DFT results

Ta4Nb5W [Amm2, #38] / r2SCAN meta-GGA / volume 18 Å3/atom